{"compound": "the reaction Ti(CH3)Cl3* → TiCl3* + CH3* on Si/Ti-terminated Ti5Si3(0001)", "method": "harmonic transition-state theory on RPBE//rev-vdW-DF2", "remark": "a stray imaginary mode, so a lower structure may lie near; the program warned about an electronic state; it probably has a faster way to split", "common logarithm of the reaction probability per molecule striking the surface from the gas at 300 °C": 0.0}
{"compound": "reaction TiCpCl3* → TiCpCl2* + Cl* on Al-terminated Al3Ti(110) precovered with 7.1 CH3 per nm²", "system": "A = 1.4 nm²", "method": "harmonic transition-state theory on r2SCAN+rVV10//rev-vdW-DF2", "remark": "the same calculation in rev-vdW-DF2 missed its lab check on clean surfaces' barriers; the layer has a lower arrangement that the search missed; the saddle has no imaginary mode on a rigid slab; the program warned about an electronic state; the search may have missed a lower arrangement of the layer; the layer is metastable; may be too fast, as any rise to the separated fragments isn't counted", "log10 of the unblocked reaction probability per gas-surface encounter at 300 °C (no blocking by the layer)": -6.9}
{"compound": "elementary reaction TiF4* → TiF3* + F* on the Si-terminated (111) surface of C54-phase TiSi2 at a preadsorbed H coverage of 17.6 nm⁻²", "system": "A = 1.36 nm²", "method": "harmonic transition-state theory on rev-vdW-DF2", "remark": "this method missed its lab check on clean surfaces' barriers; the layer has a lower arrangement that the search missed; the surface itself rearranges; the layer rearranges into a higher form than its reference, and a lower one may exist; the search may have missed a lower arrangement of the layer; may include a further rebuilding of the surface; may be too fast, as any rise to the separated fragments isn't counted", "log10 of the unblocked reaction probability per gas-surface encounter at 300 °C (no blocking by the layer)": -10.0}
{"compound": "the reaction Co(iPr-dad)2* → Co(iPr-dad)* + iPr-dad* on Co/Si-terminated CoSi(100) precovered with 15.4 Si per nm²", "system": "1.56 nm² cell, iPr-dad: 1,4-diisopropyl-1,4-diazabutadiene", "method": "harmonic transition-state theory on rev-vdW-DF2", "remark": "this method missed its lab check on clean surfaces' barriers; the barrier may be far too high, as the path may not begin at the reactant's lowest pose; the surface itself rearranges; the layer is metastable; only an estimate, as no saddle converged", "common logarithm of the reaction probability per molecule striking the surface from the gas at 300 °C": 0.0}
{"compound": "reaction Al(EtCp)(CH3)2* → Al(EtCp)(CH3)* + CH3* on Al-terminated Ni2Al3(10-11)", "method": "harmonic transition-state theory on RPBE//rev-vdW-DF2", "remark": "the saddle has no imaginary mode on a rigid slab; the saddle is mainly another motion than the bond's breaking; further bonds break past the saddle", "common logarithm of the reaction probability per molecule striking the surface from the gas at 300 °C": -3.9}
{"compound": "SiH3Cl* dissociation into SiH2Cl* and H* on Si-terminated CoSi2(111) with 9.9 preadsorbed Cl atoms per nm²", "system": "A = 1.12 nm²", "method": "harmonic transition-state theory on optB88-vdW//rev-vdW-DF2", "remark": "the same calculation in rev-vdW-DF2 missed its lab check on clean surfaces' barriers; the layer has a lower arrangement that the search missed; the surface itself rearranges; the layer rearranges into a higher form than its reference, and a lower one may exist; may include a further rebuilding of the surface; DFT didn't follow the whole path", "log10 of the unblocked reaction probability per gas-surface encounter at 300 °C (no blocking by the layer)": -13.0}
{"compound": "CH3CH2OH(ads) → CH3CH2O(ads) + H(ads) on Ru(0001) at a CH2CHCHCH2 precoverage of 2.0 nm⁻²", "system": "A = 1.02 nm²", "method": "harmonic transition-state theory on r2SCAN+rVV10//rev-vdW-DF2", "remark": "the same calculation in rev-vdW-DF2 missed its lab check on clean surfaces' barriers; any barrier to entering the layer is left out", "log10 of the unblocked reaction probability per gas-surface encounter at 300 °C (no blocking by the layer)": -0.7}
{"compound": "bond-breaking step IrCl3* → IrCl2* + Cl* on silicon-precovered iridium (111), 7.8 Si nm⁻²", "system": "A = 1.03 nm²", "method": "harmonic transition-state theory on RPBE//rev-vdW-DF2", "remark": "the surface itself rearranges; may be too fast, as any rise to the separated fragments isn't counted", "common logarithm of the reaction probability per molecule striking the surface from the gas at 300 °C": 0.0}